With LDA, we obtain for single-layer SnS with the SnS structure (initially polar structure relaxed at +4% armchair strain and fixed zigzag cell length) (remark: not checked against measurements) a calculated band gap of 1.19 eV.
With HSE06 on r²SCAN+rVV10 geometries, we obtain for polar Pca2₁ ZrO₂ containing Ca on 3.12% of cation sites together with compensating O-site vacancies on 1.56% of O sites (0% biaxial strain relative to the polar phase's (001) plane, lowest-energy orientation for this phase, one Zr₃₁CaO₆₃ SQS cell) (remark: not checked against measurements) an energy relative to the polar Pca21 film of 0.0 meV per formula unit.
Calculations on the gas-phase reaction ScCp3 + H2O → ScCp2(OH) + CpH with transition-state theory on CCSD(T)//PBE0-D3(BJ) (remark: not checked against measurements; the reactants first form a complex; the barrier from the reactants' complex may be much higher) yield a log10 of the rate per molecule in s⁻¹ under 100 Pa of the co-reactant (200 °C) of 4.2, a log10 of the rate per molecule in s⁻¹ under 100 Pa of the co-reactant (300 °C) of 4.0 and a log10 of the rate per molecule in s⁻¹ under 100 Pa of the co-reactant (400 °C) of 3.8.
With PBE0-D3(BJ)//ωB97X-D3(BJ), we obtain for gaseous Sn(SH)3 (name: tris(sulfanyl)tin) (remark: not checked against measurements) a vertical ionization energy of 8.02 eV, an adiabatic ionization energy of 7.22 eV, a vertical electron affinity of 2.30 eV, an adiabatic electron affinity of 3.04 eV and an anion vertical detachment energy of 3.50 eV.